Sc4Ag2PdAl (R-3m) / SevenNet-0 (machine-learned potential) / E_form: -0.5 eV per atom
CaPdCuGa₂ (I4̄m2), at 2.5 GPa / SCAN / average DOS within approximately ±0.2 eV of the Fermi level: 0.444 states/eV per atom
silver tetrathioarsenate (Ag₃AsS₄) (Pmn2₁), at 1.5 GPa / DFT (r2SCAN) / average electron effective mass: 0.22 m_e
Au₂B₂S₂TeSe (C2) / r2SCAN+SOC / atomic volume: 19 Å³ per atom
YInPt₂O₇ (Imma) / BLYP / computed E_g (direct): 2.027 eV
LaPtGaSi (Cmcm) / DFT (PBEsol) / atomic volume: 20 Å³ per atom
LaAlGa₂O₆ (R3̄) / DFT (r2SCAN) / harmonic mean of the directional hole effective masses: 1.634 m_e
Ag₂HfSeO₆ (Fm3̄m) / DFT (r2SCAN) / atomic volume: 11 Å³ per atom